Computed values

Q: What does LAK give for Mg5Ag3 (Cmmm, orthorhombic)?
A: The electronic DOS in a window of about ±0.2 eV centered on the Fermi energy is 0.260 states/eV per atom.

Q: What does DFT (PBEsol) give for Nb3Cr2 (P4/mmm) (on the lattice of W3Cr2)?
A: The electronic DOS in a window of about ±0.2 eV centered on the Fermi energy is 0.830 states/eV per atom.

Task: estimate the TM result for HfTa4Mo (Amm2, orthorhombic).
Answer: electronic DOS in a window of about ±0.2 eV centered on the Fermi energy 1.314 states/eV per atom

Task: estimate the HISS result for Ca4Ni4Ga (C2/m, monoclinic).
Answer: electronic DOS in a window of about ±0.2 eV centered on the Fermi energy 0.369 states/eV per atom

Q: What does r2SCAN+rVV10 give for Ta4CoW5 (P4/mmm, tetragonal) (using the Ta4NbW5 cell parameters)?
A: The electronic DOS in a window of about ±0.2 eV centered on the Fermi energy is 0.538 states/eV per atom, the spin polarization ratio near the Fermi energy is 6.83 % and the maximum spin magnetic moment on a single atom is 1.848 μB.

Task: estimate the SCAN result for In2Bi (Fm-3m, cubic).
Answer: electronic DOS in a window of about ±0.2 eV centered on the Fermi energy 0.715 states/eV per atom

Task: estimate the DFT-LDA result for W2FeB2 (P4/mbm, tetragonal) (under uniaxial strain of +1.5% in the [001] direction).
Answer: electronic DOS in a window of about ±0.2 eV centered on the Fermi energy 0.599 states/eV per atom, spin polarization ratio near the Fermi energy -48.86 %, maximum spin magnetic moment on a single atom 1.232 μB, energy difference ΔE with respect to the unstrained lattice 2.391 meV per atom and uniaxial stress σ (positive in tension) 4.014 GPa

Task: estimate the DFT-LDA result for Mo3Se4 (R-3m, rhombohedral) (remark: not the ground state; doubtful: a missing or small moment may come from starting with too little spin, or none).
Answer: electronic DOS in a window of about ±0.2 eV centered on the Fermi energy 1.405 states/eV per atom and maximum spin magnetic moment on a single atom 0.000 μB

Task: estimate the HSE03 result for LaCoAl6 (P4/mmm) (on the lattice of LaCoGa6).
Answer: electronic DOS in a window of about ±0.2 eV centered on the Fermi energy 0.342 states/eV per atom, polycrystalline shear modulus in the Voigt-Reuss-Hill approximation 58.87 GPa, Hill Young's modulus E_H 147.6 GPa, C11 178.5 GPa, C12 44.98 GPa and C13 64.14 GPa

In the lab, Mn3Si (Heusler type, Fm-3m) shows an ordered moment of 2 μB (for Mn, Mn I site, approximate).
Task: estimate the r2SCAN meta-GGA result for Mn3Si (P63/mmc) (spins parallel).
Answer: electronic DOS in a window of about ±0.2 eV centered on the Fermi energy 0.423 states/eV per atom, spin polarization ratio near the Fermi energy -2.76 % and maximum spin magnetic moment on a single atom 3.220 μB

Task: estimate the MVS result for Mo3GeSi5 (I4mm, tetragonal).
Answer: electronic DOS in a window of about ±0.2 eV centered on the Fermi energy 0.078 states/eV per atom

Task: estimate the r2SCAN+rVV10 result for gray As (R-3m) (+4.5% uniaxial strain along [11-20], other dimensions held) (remark: doubtful: the k-mesh, or the interpolation on it, may be too coarse).
Answer: electronic DOS in a window of about ±0.2 eV centered on the Fermi energy 0.086 states/eV per atom

Q: What does HSE06 hybrid DFT give for Sr2NiPd (P63/mmc)?
A: The electronic DOS in a window of about ±0.2 eV centered on the Fermi energy is 0.416 states/eV per atom, the spin polarization ratio near the Fermi energy is -8.87 % and the maximum spin magnetic moment on a single atom is 0.510 μB.

Q: What does vdW-DF3-opt2 give for CaAu4P2 (R-3m, rhombohedral)?
A: The electronic DOS in a window of about ±0.2 eV centered on the Fermi energy is 0.172 states/eV per atom.

Task: estimate the DFT-LDA result for HfNbSeTe3 (Pm).
Answer: electronic DOS in a window of about ±0.2 eV centered on the Fermi energy 0.538 states/eV per atom

Task: estimate the LAK result for AgCu (P4/mmm) (-1% uniaxial strain along [100]).
Answer: electronic DOS in a window of about ±0.2 eV centered on the Fermi energy 0.269 states/eV per atom